Simulation summary

YCo2Sn2 (space group P21/m)
functional: DFT-r2SCAN
mean Bader charge on yttrium atoms: 1.72 e
mean Bader charge on cobalt atoms: -0.56 e
mean Bader charge on tin atoms: -0.30 e

WInBiO6 (space group P-31c, no. 163)
functional: DFT-r2SCAN
enthalpy of formation: -1.9 eV per atom

PuLi2Cs3Cl9 (space group P-3m1, no. 164)
functional: r²SCAN+rVV10
electron effective mass in the ab plane: 48 mₑ
c-axis electron effective mass: 26 mₑ

Sn2NiSc3 (space group Pnma, no. 62)
functional: DFT-r2SCAN
Sn 5p orbital occupancy per atom: 3.4
occupied Sn 5p band centre relative to EF: -2.62 eV

Ti4Sb2AsP (space group P-3m1, no. 164)
functional: DFT-r2SCAN
absorptive part of the interband relative permittivity at 0.5 eV: 55
absorptive part of the interband relative permittivity at 0.75 eV: 42
absorptive part of the interband relative permittivity at 1 eV: 35
absorptive part of the interband relative permittivity at 1.25 eV: 25
absorptive part of the interband relative permittivity at 1.5 eV: 21
absorptive part of the interband relative permittivity at 2 eV: 15

rhombohedral boron carbide (space group R-3m, no. 166)
functional: DFT-r2SCAN
mean Bader charge on boron atoms: 0.22 e
mean Bader charge on carbon atoms: -0.88 e

MgGaTiO4 (space group P4122)
functional: r²SCAN+U
C11: 324 GPa
C12: 98.5 GPa
C13: 139 GPa
C33: 287 GPa
C44: 101 GPa
C66: 66.3 GPa

Y5LaN6 (space group C2/m, no. 12)
functional: DFT-r2SCAN
shear modulus: 113 GPa
Young's modulus (Y): 274 GPa
Poisson ratio (ν): 0.22
ρ: 6.02 g cm⁻³
bulk modulus −V(∂P/∂V): 161 GPa
universal anisotropy factor AU: 0.00